Calculated properties

clean Rh(111), surface Rh atom (bonded to 9 Rh, and to O of the adsorbate; 0.1 Å above the adsorbate-free surface's top heavy atom) beside the adsorbed product of the step MoO2Cl* → MoO2* + Cl* (earlier: MoO2Cl2 dissociates at its bond to Cl), at a coverage of 1.01/nm²; r2SCAN+rVV10 (remark: the product may have lower forms); minimum Rh–Rh bond length 2.67 Å; longest Rh–Rh bond length 2.75 Å; r(Rh_surf–O_ads) 2.09 Å